We ran rev-vdW-DF2//r2SCAN+rVV10 on the reaction [C4H9S]* + Y(MeCp)3 → MeCp* + [C4H9S]Y(MeCp)2 (Y(MeCp)3 = tris(methylcyclopentadienyl)yttrium) at a full inhibitor layer of butanethiol (bound by BuSH + OH* → C4H9S* + H2O; 3.3 per nm²), less one molecule per cell, on non-crystalline HfO$_{2}$ with 6.7 surface OH groups per square nanometer (1.19 nm² cell) (remark: not checked against measurements; one patch of a glass that a learned potential made; the separated products may be too high) and found that its overall reaction energy, separated reactants to separated products is 1.78 eV.